[OFR2] Br4 Fe1 (space group #121): net magnetic moment μ = 0.80 μ_B/atom